Calculated properties

According to PBE0-D3(BJ)//ωB97X-D3(BJ), bond scission in a free MoH(CO)$_3$ molecule to form MoH(CO)$_2$ and CO (remark: not checked against measurements) has a dissociation energy at 0 K of 1.65 eV.
According to harmonic transition-state theory on optB88-vdW//rev-vdW-DF2, the reaction Mo(CH2CHCH2)Cp(CO)2* → Mo(CH2CHCH)Cp(CO)2* + H* on Mo(110) precovered with 1.7 CH2CHCH2 per nm² (in-plane cell area 1.75 nm²) (remark: the same calculation in rev-vdW-DF2 missed its lab check on clean surfaces' barriers; may be too fast, as any rise to the separated fragments isn't counted) has a log10(reaction probability per collision from the gas) at 300 °C, site blocking by the layer ignored of 0.0.
At the r²SCAN-D4//ωB97X-D3(BJ) level, the gas-phase ion-pair formation e⁻ + MoO2Cl2(NMe3) → MoOCl2(NMe3)⁺ + O⁻ + e⁻ (remark: not checked against measurements) shows a thermodynamic energy threshold E$_{thr}$ at 0 K of 11.27 eV.
According to r²SCAN on HSE06 geometries, scandium in an interstitial position in diamond cubic elemental silicon in Fd-3m (charge +1, spin 1, about C3v symmetry, nucleus: Si with 4 Si at 2.32 to 2.35 Å, 4.83 Å from the atom with the most spin, mean of 3 alike) (remark: the ground state is unsure) has a spin-up minus spin-down electron count in the atom's Voronoi cell of 0.004 electrons.
At the r²SCAN level, an O atom (bonded to 1 In, 2 Ga and 1 Zn; 2.77 Å from the defect) at an O vacancy holding two H (charge 0; as two H on metals; the missing O was bonded to 3 Ga; nearest metals Ga at 1.6 Å, Ga at 2.1 Å, Ga at 2.8 Å, Ga at 2.9 Å and Zn at 3.3 Å) in amorphous phase of InGaZnO$_4$ (3 K/ps quench) (remark: such values missed their lab check; a learned potential made the glass; includes a lasting rearrangement of the glass; the sign means little, as η is near 1) shows a ¹⁷O quadrupole coupling constant (C_Q) of -2.70 MHz and an EFG asymmetry parameter η of 0.97.
At the ωB97M-V//r²SCAN+rVV10 level, the reaction PhSH → SPh* + H* (by S-H scission, opening one of the surface's Si-O bonds; PhSH = benzenethiol) on amorphous SiO$_2$ with 4.1 OH per 100 Å² of surface (A = 1.45 nm² per cell) (remark: r2SCAN+rVV10 missed its lab check on barriers; one patch of a glass that a learned potential made; the slab has a lower form) shows an activation energy from the adsorbed state of 1.68 eV and a saddle-point energy relative to the isolated reactants of 0.69 eV.
According to DD-PBE0, one N atom replacing one O atom in amorphous In-Zn oxide (In:Zn atomic ratio 1:2) (oxygen site, original nearest neighbors: Zn 1.88 Å, In 2.03 Å, In 2.05 Å) (remark: a learned potential made the glass; not checked against measurements, and a related check on crystals missed; a single hole may be bound too weakly; one site in one model) has a charge-state transition level (0/+1) under the CBM of 1.06 eV, a charge-state transition level (-1/0) under the CBM of 1.00 eV, a charge-state transition level (0/+1) referenced to the VBM of 1.63 eV and a charge-state transition level (-1/0) referenced to the VBM of 1.69 eV.
At the HSE06-D3(BJ)//r²SCAN+rVV10 level, the reaction Hf(NMe2)4 → HfC8H24N4(H)* (in which the surface's O-H bond parts, with what it took from the surface in brackets; Hf(NMe2)4 = tetrakis(dimethylamido)hafnium) at a full inhibitor layer of 3-hexyne (bound by hexyne + H* → C6H11*; 2.5 per nm²) on amorphous HfO$_2$ with 6.7 OH per 100 Å² of surface (A = 1.19 nm² per cell) (remark: not checked against measurements; a product has no bond to the surface, and might desorb; one patch of a glass that a learned potential made) shows a ΔE, separated reactants → adsorbed products of -0.28 eV.
According to ωB97M-V//ωB97X-D3(BJ), the reaction VH$_2$⁺(g, rearranged) → VH(g) + H⁺(g) (remark: not checked against measurements) has a reaction energy for dissociation at 0 K of 9.18 eV.
At the GGA-PBEsol level, tetragonal ZrO$_2$ (P42/nmc) (epitaxially strained to the (101) plane of the polar phase at 0% biaxial strain, in its own lowest-energy orientation) (remark: not checked against measurements) shows a smallest of the three pseudocubic lattice parameters of 5.051 Å, an intermediate pseudocubic lattice parameter of 5.077 Å and a max(a$_{pc}$, b$_{pc}$, c$_{pc}$) of 5.189 Å.
At the B2GP-PLYP-D3(BJ)//ωB97X-D3(BJ) level, the gas-phase dissociative electron attachment e⁻ + SiCpMe2 → SiCpMe + CH3⁻ (remark: not checked against measurements) shows a thermodynamic energy threshold E$_{thr}$ at 0 K of 2.15 eV.
According to r²SCAN ΔSCF on r²SCAN+rVV10 geometries, a C atom (bonded to 3 H and Si; C-Si 1.89 Å) of intact adsorbed SiMe4 on bare (111)-oriented rhodium surface (adsorbed at an areal density of 1.01/nm²) (remark: its lab check passed, but had no case like this) has a C 1s core-level binding energy relative to E$_F$ (calibrated against one experimental peak) of 283.30 eV.
At the r²SCAN level, C trapped at a vacancy of Ni in Ni2Si in Pnma (the lowest of the inequivalent Ni sites, C next to 3 Ni and 3 Si) shows a Bader charge on C of -1.95 e and a Bader atomic volume of carbon of 11.2 Å^3.
At the DFT-LDA level, non-polar orthorhombic (Pbcn) HfO2 with Sn on 6.25% of the cation sites (stress-free, one quasi-random Hf30Sn2O64 cell) (remark: not checked against measurements) shows a smallest of the three pseudocubic lattice parameters of 4.878 Å, an intermediate pseudocubic lattice parameter of 5.148 Å and a max(a$_{pc}$, b$_{pc}$, c$_{pc}$) of 5.644 Å.
According to transition-state theory on r²SCAN+rVV10, the reaction [C5H7O2]* + HfCl4 → Cl* + [C5H7O2]HfCl3* at a full inhibitor layer of acetylacetone (enol) (bound by Hacac → C5H7O2* + ½ H2; 2.7 per nm²) on W (110), bare (surface cell area 1.48 nm², p = 10 Pa) (remark: not checked against measurements; a higher saddle may lie on the way; an unconfirmed saddle; the product can fall back, so it assumes a further step that takes 1 s; with estimated vibrations) has a common logarithm of the net per-site reaction rate in s⁻¹ at 150 °C, competition from other reactions ignored of -14.1, a common logarithm of the net per-site reaction rate in s⁻¹ at 250 °C, competition from other reactions ignored of -14.1 and a common logarithm of the net per-site reaction rate in s⁻¹ at 350 °C, competition from other reactions ignored of -14.0.
At the PBE0-D3(BJ) level, gaseous [La(nPr)3]2 shows a smallest La-C interatomic distance, central atom to ligand of 2.487 Å, a longest La–C distance from central atom to ligand of 2.795 Å, a q$_{IAO}$ of the central La of 0.95 e, a Bader charge of the central La atom of 1.81 e and an interatomic distance between the two central atoms of 2.882 Å.
According to rev-vdW-DF2, solid Ti(C12H20N)(C7H7) (C12H20N has SMILES CC(C)(C)c1ccc(C(C)(C)C)[n-]1, C7H7 has SMILES C1=CC=C[CH-]C=C1) (molecular crystal, space group P21/c, 4 formula units per primitive cell, hypothetical packing copied from the Zr analogue) has a density of 1.255 g/cc and a unique-axis cell parameter of 28.924 Å.
At the r²SCAN+rVV10//rev-vdW-DF2 level, the reaction Ru(C6H6)(tmm)* + O* → Ru(cyclo[CCHCHCHCHCH])(tmm)* + OH* on Ru(0001) (tmm: trimethylenemethane) (remark: the same calculation in rev-vdW-DF2 missed its lab check) shows an activation energy relative to the separately adsorbed reactants of 1.64 eV.
According to CCSD(T)//ωB97X-D3(BJ), the gas-phase dissociative ionization e⁻ + TaF2(OH) → TaF(OH) + F⁺ + 2 e⁻ (remark: not checked against measurements; a ground state's spin is unsure) has a thermodynamic energy threshold E$_{thr}$ at 0 K of 23.98 eV.
According to PBEsol ΔSCF on r²SCAN+rVV10 geometries, a surface Ti atom (bonded to 6 O; 3.5 Å below the surface's top heavy atom; one of 4 alike) of hydroxylated tetragonal SrTiO3(001), SrO-ended, with 3.3 OH that bridge two Sr and 3.3 lattice OH per nm² (remark: its lab check passed, but had no case like this; the real surface's full reconstruction is left out; the surface is metastable, as it has a lower form; its calibration, in a metal, may not carry over; less sure for a transition metal in a compound) has a Ti 2p3/2 core ionization energy (vacuum-level reference, calibrated using one measured peak) of 459.91 eV.
According to r²SCAN+rVV10, the etch step *PtCl3 + *Cl → PtCl4(g) (the Pt is an adatom, and takes Cl from the terrace) on Pt(111) with a terrace Cl coverage of 5.6 nm⁻² (surface area of 1.07 nm² per cell) (remark: not checked against measurements; a higher saddle may lie on the way; its electronic state is in doubt) has an activation energy of 0.56 eV and a backward barrier from the adsorbed product state of 0.43 eV.
At the PBE0-D3(BJ)/SMD//B3LYP-D4 level, acid hydrolysis of the Si–O bond in the SiO$_2$ cluster model Si(OSiH$_3$)(OH)$_2$-OSiH$_3$ by aqueous H$_3$O⁺ (3 additional explicit water molecules, 1 M etchant, associative mechanism) (remark: this method missed its lab check; probably too high, as the hydronium must stay beside the bond) shows a ΔG‡(25 °C, largest rise from reactants or any earlier minimum) of 87.3 kJ mol⁻¹ and a log10 of the pseudo-first-order Eyring rate constant per bond in s⁻¹ at 25 °C and 1 mol/L etchant of -2.5.
According to ωB97M-V/SMD//B3LYP-D4, NH$_3$-promoted Si–N hydrolysis of the silicon nitride model cluster Si(NH$_2$)$_3$-NH$_2$ in water (3 additional explicit water molecules, 1 M etchant, associative mechanism) (remark: this method missed its lab check; in ωB97M-V/SMD it lies below a neighboring minimum, so is no barrier from that side) has a ΔG at 25 °C from the separated reactants to the first transition state (Si–O bond formation with hydrogen transfer) of 67.3 kJ mol⁻¹ and a Gibbs free energy of the second transition state (H transfer) relative to the separated reactants at 25 °C of 68.8 kJ mol⁻¹.
At the HSE06 on r²SCAN geometries level, an In atom (bonded to 6 O at 2.18 to 2.27 Å) in a-In–Ga–Zn–O with cation ratio In:Ga:Zn = 4:2:3 (melt-quench model no. 6, without defects) (remark: such values missed their lab check, which had only other elements; a learned potential made the glass) shows a quadrupole coupling constant C_Q of ¹¹⁵In of 120 MHz.
According to ωB97X-D3(BJ), the gas-phase addition Ta((CH3)3CN)(N(CH3)2)3 + SiH4 → TaH(SiH3NC(CH3)3)(N(CH3)2)3 has an entropy change from separated reactants to the transition state on the singlet potential energy surface at 298 K and 1 bar of -168.3 J/(mol K) and a zero-point energy correction to the activation enthalpy from separated reactants (singlet pathway) of 11.7 kJ mol⁻¹.
According to r²SCAN+rVV10//rev-vdW-DF2, the reaction SiH2CH2CHCH2* → SiHCH2CHCH2* + H* on Si-terminated MnP-type RhSi(011) (axes b < a < c) (remark: not checked against measurements) has a Δ$_r$E for separately adsorbed species of -0.20 eV.
At the HSE06 on r²SCAN geometries level, a Ga atom (bonded to 5 O; 2.92 Å from the defect) at interstitial H (charge +1; as a hydroxyl; nearest metals Ga at 2.3 Å, Ga at 2.6 Å, Ga at 2.7 Å, Ga at 2.8 Å and Ga at 2.9 Å) in amorphous Ga$_2$O$_3$ (a-Ga$_2$O$_3$) (remark: such values missed their lab check; a learned potential made the glass; includes a lasting rearrangement of the glass) shows a ⁷¹Ga C_Q of 19.8 MHz.
According to B2GP-PLYP-D3(BJ)//ωB97X-D3(BJ), the ionizing collision of an electron with a free IrF$_3$Cl molecule producing IrF$_2$Cl + F⁺ + 2e (remark: not checked against measurements) has a thermodynamic energy threshold E$_{thr}$ at 0 K of 20.79 eV.
At the TASK level, a threefold-coordinated C atom with one dangling bond and three Si neighbours, near the interface between SiO$_2$ and the polar (0001) and (000-1) faces of 4H-SiC (model no. 2) (0.9 Å inside 4H-SiC from interface 2, SiO$_2$/4H-SiC on the (000-1) C face) (remark: one site in one model; the same calculation in HSE06 failed its lab check) shows a U_eff (q = 0) of 1.78 eV.
At the GGA-PBEsol level, rutile TiO2 with 1 Al for Ti and 1 interstitial H in 8 formula units (lowest arrangement found, (110) film at -2% biaxial strain, space group P1, the ideal rutile cell's axes a ≤ b) (remark: not checked against measurements; undoped rutile TiO2 comes out much too soft; includes local shifts around the defects) shows a mean Ti polar displacement ⟨u$_a$⟩ of 0.055 Å, an average polar displacement of Ti along b of 0.045 Å and a mean Ti polar displacement along the c axis of 0.045 Å.
According to rev-vdW-DF2//r²SCAN+rVV10, SiCl$_4$ on a suspended single layer of MoSe$_2$ (0.66 intact molecules per nm²) (remark: not checked against measurements) has an E$_{ads}$ (negative for stable adsorption) of -0.35 eV.
At the rev-vdW-DF2//r²SCAN+rVV10 level, the reaction [C5H7O2]* + HfCl4 → Cl* + [C5H7O2]HfCl3* at a full inhibitor layer of acetylacetone (enol) (bound by Hacac + OH* → C5H7O2* + H2O; 2.0 per nm²) on amorphous TiO$_2$ with 4.1 OH per 100 Å² of surface (A = 1.46 nm² per cell) (remark: not checked against measurements; a higher saddle may lie on the way; one patch of a glass that a learned potential made) shows a saddle-point energy relative to the isolated reactants of -0.43 eV and an activation energy from the adsorbed state of 1.17 eV.